First-principles data

Q: What does DFT (r2SCAN) give for a Zn atom (bonded to 5 O; 3.63 Å from the defect) at interstitial H (charge +1; as a hydroxyl; nearest metals Zn at 2.5 Å, In at 2.6 Å, Zn at 2.6 Å, Zn at 2.6 Å and In at 3.0 Å) in amorphous ternary oxide containing indium and zinc in a mole ratio of 1 to 2 (remark: such values missed their lab check; a learned potential made the glass; includes a lasting rearrangement of the glass; the sign means little, as η is near 1)?
A: The ⁶⁷Zn quadrupolar coupling constant C_Q is -12.3 MHz and the quadrupolar asymmetry parameter η_Q is 0.98.

Q: What does LAK on r2SCAN geometries give for a Zn atom (bonded to 5 O; to 4 O without the defect; 2.37 Å from the defect) at interstitial H (charge +1; as a hydroxyl; nearest metals Zn at 2.4 Å, Zn at 2.4 Å, Zn at 2.4 Å, Ga at 2.6 Å and Zn at 2.8 Å) in amorphous Ga-Zn oxide (Ga:Zn = 1:2) (remark: such values missed their lab check; a learned potential made the glass; includes a lasting rearrangement of the glass)?
A: The ⁶⁷Zn quadrupolar coupling constant C_Q is 7.7 MHz.

Task: estimate the LAK on r2SCAN geometries result for a Zn atom (bonded to 4 O; 3.85 Å from the defect) at an O vacancy (charge +2; the missing O was bonded to 1 Ga and 2 Zn; nearest metals Ga at 2.4 Å, Zn at 2.7 Å, Zn at 2.7 Å, Zn at 2.7 Å and Zn at 2.8 Å) in amorphous ternary oxide containing gallium and zinc in a mole ratio of 1 to 5 (remark: such values missed their lab check; a learned potential made the glass).
Answer: ⁶⁷Zn quadrupolar coupling constant C_Q -16.9 MHz

Q: What does DFT (r2SCAN) give for a Zn atom (bonded to 4 O; 3.71 Å from the defect) at interstitial H (charge -1; as H on metal; nearest metals Zn at 1.7 Å, Zn at 1.8 Å, Zn at 2.2 Å, Zn at 2.7 Å and Zn at 2.7 Å) in amorphous ternary oxide containing indium and zinc in a mole ratio of 1 to 5 (remark: such values missed their lab check; a learned potential made the glass; usually not the lowest form at this charge)?
A: The ⁶⁷Zn quadrupolar coupling constant C_Q is 16.7 MHz and the quadrupolar asymmetry parameter η_Q is 0.74.